{"compound": "the reaction SiHI2* → SiHI* + I* on Si-terminated hexagonal MoSi2(10-11)", "method": "harmonic transition-state theory on rev-vdW-DF2", "remark": "this method missed its lab check on barriers; the surface itself rearranges", "log10 of the backward rate constant in s⁻¹ (300 °C, per site at unit coverages)": 5.5}
{"compound": "fcc Cu(001) / Si-terminated fluorite CoSi2(001) junction", "system": "bottom → top, 9:4 surface cells, ε_max = 0.5%, close-packed rows ∥", "method": "LAK + Landauer transport", "remark": "the same calculation in r2SCAN missed its lab check on sharp joins of pure metals; an idealized interface; a lower structure may exist", "specific resistance [fΩ m²]": 1.72, "mean electron reflection probability (incident from the lower Cu) [%]": 68.0, "mean electron reflection probability (incident from the upper CoSi2) [%]": 53.6, "Landauer conductance per area [×10¹⁵ S/m²]": 0.3538}
{"compound": "gas-phase dissociative ionization e⁻ + Mo(MeCp)(CO)2(NO) → Mo(CO)2(NO) + MeCp⁺ + 2 e⁻", "method": "PBE0-D3(BJ)//ωB97X-D3(BJ)", "remark": "not checked against measurements; the double hybrid and the other functionals disagree; a ground state's spin is unsure", "thermochemical threshold energy at 0 K [eV]": 12.81}
{"compound": "amorphous SiO2 with a surface Si-CH3 density of 4.1 nm⁻²", "system": "etch step (*O)3Si(CH3) + HF(g) + NH3(g) → (*O)2SiF(CH3) + *OH + NH3(g) (HF breaking the Si-O back bond, with NH3 as the proton's relay), Si site with initial Si-O bond lengths of 1.61, 1.64 and 1.66 Å and Si-C of 1.84 Å, cleavage of the 1.66 Å bond, 1.45 nm² surface cell", "method": "HSE06-D3(BJ)//r2SCAN+rVV10 with a CCSD(T) cluster correction", "remark": "not checked against measurements; one patch of a glass that a learned potential made; one site of one small amorphous model", "co-adsorption energy of both molecules before reaction (negative if bound) [eV]": -1.07}
{"compound": "cubic scandium trialuminide", "space_group": "Pm-3m", "system": "freestanding (111) thin film (t = 0.47 nm), 2-atomic-layer film with current flowing along [1-21] at 300 K", "method": "r²SCAN", "remark": "not checked against measurements", "ballistic conductance per width (Fermi level shifted by -0.2 eV) [G₀/nm]": 6.03, "ballistic conductance per width (Fermi level shifted by -0.1 eV) [G₀/nm]": 5.51, "ballistic conductance per width (Fermi level shifted by +0.1 eV) [G₀/nm]": 4.88, "ballistic conductance per width (Fermi level shifted by +0.2 eV) [G₀/nm]": 4.44}
{"compound": "pair of neutral Cu and Ba atoms in vacuum", "system": "lowest state found, referenced to the free atoms", "method": "scalar-relativistic LDA", "remark": "not checked against measurements", "interaction energy (1.3 Å apart) [eV]": 39.01, "interaction energy (1.4 Å apart) [eV]": 24.72, "interaction energy (1.5 Å apart) [eV]": 15.43, "interaction energy (1.6 Å apart) [eV]": 9.368, "interaction energy (1.8 Å apart) [eV]": 2.876, "interaction energy (2 Å apart) [eV]": 0.002}
{"compound": "carbon at the Σ13 (31-40)[0001] symmetric tilt boundary of hexagonal close-packed Ru", "system": "most stable site, solute coverage of 1 atom per 0.83 nm²", "method": "r²SCAN", "shortest C-Ru distance from the solute [Å]": 1.99, "Bader charge of the C solute [e]": -0.79, "Voronoi volume of the C solute [Å³]": 9.7}
{"compound": "Co(tmeda)Cl adsorbed on Co/Si-terminated CoSi(100) precovered with 16.6 Si per nm²", "system": "1.56 nm² cell, tmeda: tetramethylethylenediamine", "method": "RPBE//rev-vdW-DF2", "remark": "the same calculation in rev-vdW-DF2 missed its lab check on clean surfaces; an adsorbed state may be short-lived", "formation energy (against Co(s), CH4(g), NH3(g), HCl(g) and H2(g)) [eV]": 6.11}